Calculations on the transition state of the gas-phase reaction HfCp2Cl2 + SiH(OSiH3)3 → Hf(Si(OSiH3)3)Cp2Cl + HCl (singlet path; second reactant: a molecular model of a hydride; surface modeled: silica) with ωB97X-D3(BJ) yield a magnitude of the imaginary wavenumber of 664 cm^-1, a Hf–H distance for the extra bond between the two reactants of 2.24 Å, a Mayer bond index of the additional Hf–H bond joining the two reactants of 0.17 and a Hirshfeld group charge Q of the atoms originating from the first reactant of 0.18 e.